| compound | space group | case | method | remark | isotropic ²⁹Si hyperfine coupling a [MHz] | axial ²⁹Si hyperfine coupling b (A∥ = a + 2b) [MHz] |
|---|---|---|---|---|---|---|
| 4H-SiC | P63mc | Mg on Si's site next to vanadium (V, which isn't a vacancy) on Si's site, 4H polytype, charge -2, spin 1/2, on the quasi-cubic site of Si and the quasi-cubic site of Si, about C1 symmetry, nucleus: Si with 4 C at 1.81 to 1.90 Å, 3.1 Å from the atom with the most spin | PBEsol on HSE06 geometries | the isotropic part lacks core polarization | -35.0 | -1.84 |
| diamond cubic Si | - | complex formed by substitutional antimony and substitutional platinum, charge 0, spin 1/2, about Cs symmetry, nucleus: Si with 1 Pt at 2.33 Å and 3 Si at 2.33 to 2.36 Å, 2.33 Å from the atom with the most spin | DFT-HSE06 | the isotropic part lacks core polarization | -123 | -24.7 |